Calculated properties

Hf substituting for Ta in Ta2V2C3 in P-1 (1 in 10) was studied in r²SCAN+SOC, where its mean density of states in a window of roughly ±0.4 eV centred on E_F equals 0.474 states/eV per atom.

Within r²SCAN-L, Ta_Hf in HfZr2Cu in P4/mmm (1 of 8 replaced) is found to have a mean density of states in a window of roughly ±0.4 eV centred on E_F of 0.913 states/eV per atom.